Computed values

## LiSmGe in P-62m
r²SCAN + spin-orbit coupling results
remark: The undoped crystal's own electrons and holes change the coefficient by 10 μV/K or more up to 10²⁰ per cm³ at 300 K, up to 10²⁰ at 600 K and up to 10²¹ at 900 K, and the second set's often at heavier doping and lower temperature too. Those values, of which some even have their sign reversed, hang on the overlap, and on giving electrons and holes the same relaxation time. r2SCAN can close a real gap. In the DFT code and without spin-orbit coupling, HSE06 gives these bands no gap
Seebeck coefficient S (undoped, DOS scattering, 300 K): -75 uV/K
Seebeck coefficient S (undoped, DOS scattering, 600 K): -60 uV/K
Seebeck coefficient S (undoped, DOS scattering, 900 K): -50 uV/K

## Cl3 Tc1 in C2/m
PBEsol+U results
static dielectric constant: 4.7

## Ca2 Hf7 O16 in R-3, mobile electrons
r²SCAN + spin-orbit coupling results
S at carrier concentration 1e+18 cm⁻³ and T = 900 K: -791 uV/K
S at carrier concentration 1e+19 cm⁻³ and T = 900 K: -592 uV/K
S at carrier concentration 1e+20 cm⁻³ and T = 900 K: -394 uV/K
S at carrier concentration 1e+21 cm⁻³ and T = 900 K: -194 uV/K

## β-AgVO3 in Cm
DFT-r2SCAN results
elastic stiffness C46: 8.9 GPa

## ordered MgTe0.2Se0.8 in I-4m2
r²SCAN and r²SCAN+rVV10 results
remark: signs depend on the cell's orientation
electrooptic constant r13: 0.30 pm/V
electrooptic constant r51: 0.27 pm/V

## In3 La1 Te6 Y2 in C2/m
r²SCAN + spin-orbit coupling results
remark: The undoped crystal's own electrons and holes change the coefficient by 10 μV/K or more up to 10¹⁸ per cm³ at 300 K, up to 10¹⁹ at 600 K and up to 10¹⁹ at 900 K, and the second set's often at heavier doping and lower temperature too. Those values hang on the gap, and on giving electrons and holes the same relaxation time. r2SCAN usually makes a gap too narrow. HSE06 gives these bands a gap of 0.28 eV
intrinsic Seebeck coefficient along the direction of highest electrical conductivity at room temperature: 4 uV/K
intrinsic Seebeck coefficient along the direction of highest electrical conductivity at 600 K: -7 uV/K
intrinsic Seebeck coefficient along the direction of highest electrical conductivity at 900 K: 0 uV/K
intrinsic thermopower along the second most conductive direction at room temperature: 293 uV/K
intrinsic thermopower along the second most conductive direction at 600 K: 186 uV/K
intrinsic thermopower along the second most conductive direction at 900 K: -1 uV/K

## Ca1 Mg3 O4 in Pmmm, mobile electrons
r²SCAN + spin-orbit coupling results
S at carrier concentration 1e+18 cm⁻³ and T = 900 K: -507 uV/K
S at carrier concentration 1e+19 cm⁻³ and T = 900 K: -311 uV/K
S at carrier concentration 1e+20 cm⁻³ and T = 900 K: -135 uV/K

## La1 O2 Te1 Y1 in I4mm
DFT-r2SCAN results
largest ωLO among the polar modes: 543 cm⁻¹

## L12 TiIr3 in Pm-3m
DFT-r2SCAN results
phonon energy at which the cumulative resistivity at 77 K reaches 50% of its total: 17 meV

## Ba3YRu2O9 in P63/mmc
r²SCAN and HSE06 results
centre of the most intense infrared absorption band: 603 cm⁻¹
IIR of the strongest band: 4336 km/mol
combined IR intensity of all vibrational modes: 16985 km/mol
largest ωLO among the polar modes: 738 cm⁻¹

## C14 HfAl2, mobile electrons
HSE06 + spin-orbit coupling results
max. power factor/τ (T = 300 K): 6.2 ×10¹⁰ W/(m K² s)
max. power factor/τ (T = 600 K): 13 ×10¹⁰ W/(m K² s)
max. power factor/τ (T = 900 K): 14 ×10¹⁰ W/(m K² s)

## Na2PtO3 in Fddd, at 600 K
DFT-r2SCAN results
third- to second-order force ratio F3/F2 in percent at classical thermal displacements: 22
% of heat-carrying phonon scattering from 4ph processes: 13
off-diagonal contribution to lattice thermal conductivity in percent: 11

## Al1 H1 Si1 Sr1 in P3m1
DFT-r2SCAN results
remark: signs depend on the cell's orientation
piezoelectric modulus d15: -0.3 pC/N
piezoelectric modulus d22: 2.8 pC/N
piezoelectric modulus d31: 0.4 pC/N
piezoelectric modulus d33: -8.9 pC/N

## Al(OH)3 in P212121
DFT-r2SCAN results
k²_max (thickness-shear mode): 0.1 %
highest e31,f under substrate clamping: 0.14 C m⁻²
largest energy harvesting figure of merit e31,f²/ε: 0.35 GPa

## O1 Sc3 Sn1 in Pm-3m
DFT-r2SCAN results
dω_max/dP: 9.8 cm-1/GPa
Grueneisen coefficient of the highest-lying vibrational mode: 2.42
minimum Grüneisen coefficient of vibrational modes with wavenumbers of at least 50 cm-1: 0.73
elastic bulk modulus: 108 GPa

## tetragonal Pr2NiO4 in I4/mmm
r²SCAN+U results
remark: without LO-TO splitting
top zone-centre optical mode: 709 cm⁻¹